| Crystal | System | Theory | Remark | Lower limit of log10 of the uptake rate on Cu(111) over that on SiO2 (150 °C) | Lower limit of log10 of the uptake rate on Cu(111) over that on SiO2 (250 °C) | Upper limit of log10 of the uptake rate on Cu(111) over that on SiO2 (150 °C) | Upper limit of log10 of the uptake rate on Cu(111) over that on SiO2 (250 °C) |
|---|---|---|---|---|---|---|---|
| bare Cu(111) as against amorphous SiO$_2$ with 4.1 × 10¹⁴ OH/cm² | initial uptake of bis(cyclopentadienyl)dimethylhafnium after the inhibitor (dimethylamino)trimethylsilane (100 Pa; a layer with a one-molecule gap in each cell wherever it stays), partial pressure of the precursor: 10 Pa | transition-state theory on optB88-vdW//r²SCAN+rVV10 (no better than guessing on published processes) | r2SCAN+rVV10 missed its lab check on sticking probabilities; first steps on ideal surfaces, not a film's selectivity; one patch of a glass that a learned potential made; the limits are for a further step that takes 1 s or no time; the slab has a lower form; this approach missed its lab check on selectivity; uptake on Cu(111) may be too high; uptake on SiO2 is rough | -4.3 | -3.6 | 1.4 | 1.3 |